DFT results

r2SCAN on HSE06 geometries run on β-Ga2O3 in C2/m, Au on Ga's site, charge -1, spin 1/2, on the Ga site with 6 O at a mean 2.00 Å, about C1 symmetry, nucleus: Au with 5 O at 2.09 to 2.42 Å, part of the defect and with the most spin (remark: transition-metal guests' couplings missed their lab check; the orbital term is left out, and may be large) finished: A_iso(¹⁹⁷Au) = -183 MHz, ¹⁹⁷Au anisotropic hyperfine coupling b (A∥ = a + 2b) = -25.0 MHz
PBEsol on HSE06 geometries run on Si, complex of a substitutional Au atom and a substitutional Sn atom, charge 0, spin 1/2, about Cs symmetry, nucleus: Au with 3 Si at 2.36 to 2.40 Å and 1 Sn at 2.67 Å, part of the defect, 2.4 Å from the atom with the most spin (remark: transition-metal guests' couplings missed their lab check; the orbital term is left out, and may be large) finished: A_iso(¹⁹⁷Au) = -11.3 MHz, ¹⁹⁷Au anisotropic hyperfine coupling b (A∥ = a + 2b) = 15.3 MHz
PBEsol on HSE06 geometries run on zinc-blende SiC, Si-site Au, 3C polytype, charge -2, spin 1/2, about Cs symmetry, nucleus: Au with 4 C at 2.14 to 2.15 Å, part of the defect, 2.14 Å from the atom with the most spin (remark: transition-metal guests' couplings missed their lab check; the orbital term is left out, and may be large) finished: A_iso(¹⁹⁷Au) = -29.8 MHz, ¹⁹⁷Au anisotropic hyperfine coupling b (A∥ = a + 2b) = 13.6 MHz
hybrid DFT (HSE06) run on zinc-blende GaAs in F-43m, Au on Ga's site, charge +1, spin 3/2, about C3v symmetry, nucleus: Au with 4 As at 2.51 to 2.53 Å, part of the defect and with the most spin (remark: transition-metal guests' couplings missed their lab check; the ground state is unsure; the orbital term is left out, and may be large) finished: A_iso(¹⁹⁷Au) = -51.1 MHz, ¹⁹⁷Au anisotropic hyperfine coupling b (A∥ = a + 2b) = 0.92 MHz